Calculated properties

[DFT-r2SCAN] Ba4Ta2O9 [P321, no. 150], temperature: 100: lattice thermal conductivity along the c axis at 100 K (BTE, r2SCAN) = 4.27 W m-1 K-1
[DFT-r2SCAN] MgGaF5 [C2221, no. 20], temperature: 100: lattice thermal conductivity along the c axis at 100 K (BTE, r2SCAN) = 40.59 W m-1 K-1